Calculations on the reaction O-H* + SiH3(NsBu2) → O-SiH2(NsBu2)* + H2 (first ligand exchange; NsBu2 = di-sec-butylamido) on (101) face of α-cristobalite (SiO2) bearing 4.9 single silanols (≡Si–OH) per square nanometre (slab area 1.63 nm² per cell) with rev-vdW-DF2//r²SCAN+rVV10 (remark: not checked against measurements) yield an initial-state adsorption energy ΔE_ads (negative if energetically favourable) of -0.69 eV, a net energy change from isolated reactants to isolated products of -1.43 eV, a final-state energy with the by-product desorbed, referenced to the isolated reactants (best site found) of -1.56 eV, a relative energy of the adsorbed product state before desorption (separated reactants = 0) of -1.51 eV and an energy of desorption of the volatile reaction product of 0.09 eV.

Calculations on the reaction SiCl4(g) → SiCl3* + Cl* (dissociative adsorption) at the two atoms of one dimer (bare Ge and bare Ge) on Ge(001)-(2×1):Cl surface, apart from the reacting sites (periodic surface cell, 2.56 nm²) with RPBE//r²SCAN+rVV10 (remark: not checked against measurements) yield a binding energy before reaction (negative if bound) of 0.28 eV and an energy of the product relative to the separated reactants of 0.17 eV.

Calculations on the reaction PH2C(CH3)3(g) → PH2* + C(CH3)3* (dissociative adsorption) at the two atoms of one dimer (bare Si and bare Si) on Si(001)-(2×1):Cl surface, apart from the reacting sites (periodic surface cell, 2.36 nm²) with rev-vdW-DF2//r²SCAN+rVV10 (remark: not checked against measurements) yield a binding energy before reaction (negative if bound) of -1.91 eV and an energy of the product relative to the separated reactants of -2.24 eV.

With HSE06-D3(BJ)//r²SCAN+rVV10 with a ωB97M-V cluster correction, we obtain for the etch step (*N)2(*NH)Si(OCH3) + HF(g) → (*N)2(*NH)SiF + CH3OH(g) (HF replacing OCH3) on β-Si3N4(0001) with 6.0 NH2 and 6.0 NH per nm² (1.50 nm² cell) (remark: not checked against measurements) a binding energy of the reactant to the surface (negative if bound) of -0.79 eV.